Simulation summary

ZnSi2As2Te2 (P-421m) by hybrid DFT (HSE06) → volume 25.6 Å³/atom
BaCd3Sn4P8 (P-4) by DFT (r2SCAN) → volume 27.5 Å³/atom
SnGe2Si (I-42d) by hybrid DFT (HSE06) → volume 24.7 Å³/atom
Li2GeAs2 (Fdd2) by r²SCAN+rVV10 → volume 20.2 Å³/atom
Fe4Pd5 (I4/mmm) by DFT (r2SCAN) → volume 13.9 Å³/atom
NiAlSi (F-43m) by DFT (r2SCAN) → volume 13.7 Å³/atom
NaGeB6 (Cmcm) by DFT (r2SCAN) → volume 9.7 Å³/atom
CsKSb (P63/mmc) by r²SCAN+rVV10 → volume 40.6 Å³/atom
RuP3 (Im-3) by DFT (r2SCAN) → volume 16.2 Å³/atom
NaBi2 (Cmcm), spin-paired calculation by r²SCAN+rVV10 → volume 29.3 Å³/atom
Mg2PbAs2 (Pnma) by r²SCAN+rVV10 → volume 25.6 Å³/atom
SiTeS (P21/c) by r²SCAN+rVV10 → volume 29.1 Å³/atom
TaBS (P-3m1) by DFT (r2SCAN) → volume 14.6 Å³/atom
LiPtTe2 (P-3m1) by r²SCAN+rVV10 → volume 22.1 Å³/atom
AlCr(BO3)2 (R-3) by r²SCAN+U → volume 8.3 Å³/atom
Nb3TeIBr3Cl3 (P-3m1) by r²SCAN+rVV10 → volume 26.7 Å³/atom
Nb2Ni3RhZn2 (Pn-3m) by DFT (r2SCAN) → volume 13.5 Å³/atom
LiAlGe2Si7As2 (R3m) by DFT (r2SCAN) → volume 21.2 Å³/atom
NdO(OH) (P21) by r²SCAN+rVV10 → volume 12.4 Å³/atom
Be3V2O8 (C2) by DFT (r2SCAN) → volume 9.7 Å³/atom
Ca2Hg9Zn8 (R-3m) by DFT (r2SCAN) → volume 21.0 Å³/atom
Rh3PbGe2 (P-62m) by DFT (r2SCAN) → volume 17.6 Å³/atom
Cd2TeS (P-4m2) by DFT (r2SCAN) → volume 30.0 Å³/atom
CdZn2TeI2Br2 (I-4m2) by r²SCANh → volume 35.0 Å³/atom